DFT results

Q: What does a hydrogen-like model (on r2SCAN's band mass) give for hydrogen at an interstitial site (H(i)) in c-Zr3N4 in I-43d (remark: a hydrogen-like estimate)?
A: The defect's donor level by DD-RSH-CAM, below the conduction-band bottom is 0.00 eV and the defect's deepest level by DD-RSH-CAM, from the nearer band edge is 0.00 eV.